{"compound": "AlN(10-10), with one NH2 on each top Al and one H on each top N, after adsorbing 2.2 HF per nm²", "system": "0.93 nm² cell", "method": "r2SCAN+rVV10", "remark": "from a provisional projection", "mean ICOHP per H-N bond, added H with 1 N neighbors [eV]": -9.09, "ICOBI bond index of the H–N bonds, averaged over added H with N coordination number 1": 0.83}